{"formula": "(10-11) intermetallic Co3Al4 surface", "sg": "R-3m", "case": "6.8 Å film", "xc": "hybrid DFT (HSE06)", "calculated band-gap energy [eV]": 0.0}
{"formula": "(110) Cr3CAs surface", "sg": "Cmcm", "case": "8.4 Å film", "xc": "hybrid DFT (HSE06)", "remark": "not the ground state; doubtful: it includes the strain energy of another functional's geometry", "γ_surf [J/m2]": 1.4}